1. In5GaSb6 [#8]: HSE06 calculated widest gap near the Fermi level 0.299 eV, calculated gap between filled and empty levels 0.299 eV
2. wurtzite MgTe [P63mc], Sn substituting for Mg, 1 in 24: HSE06 calculated widest gap near the Fermi level 2.151 eV, calculated gap between filled and empty levels 2.151 eV [experiment: undoped MgTe (β, wurtzite, P63mc): band gap = 3.49 eV (direct)]
3. Co2PtNi3Al6 [P2/m], (100) surface, 12.2 Å film: r2SCAN+rVV10 work function 4.82 eV
4. MoMn2Ga [#123], W incorporated on the Mo sublattice, 12.5% W: PBEsol density of states within about 0.4 eV of the Fermi level 0.992 states/eV per atom, spin polarisation near the Fermi level -28.48 %, largest spin moment on one atom 0.650 μB